Simulation summary

reaction Mo(PhEt)2* → Mo(cyclo[C(CHCH3)CHCHCHCHCH])(PhEt)* + H* on Mo(110) precovered with 1.1 PhEt per nm², 1.75 nm² cell, PhEt: ethylbenzene by harmonic transition-state theory on RPBE//rev-vdW-DF2 (remark: any barrier to entering the layer is left out; may be too fast, as any rise to the separated fragments isn't counted) -> log10 of the reaction probability per collision from the gas (300 °C, if the layer doesn't block it) -15.9